Calculated properties

freestanding (001)-oriented Hf0.5Zr0.5O2 thin film 6 cation layers thick, cut from the ferroelectric orthorhombic Pca2_1 phase, polar axis c, Hf and Zr in alternate planes, in-plane lattice relaxed, with areas as cut, with 1 × (OH⁻ added on the positive face and H⁺ added on the negative face) per 26 Å² cell
functional: r²SCAN on r²SCAN+rVV10 geometries
remark: not checked against measurements; sensitive to the arrangement of H
vacuum level (VL) offset of the +P face with respect to the −P face: 0.18 eV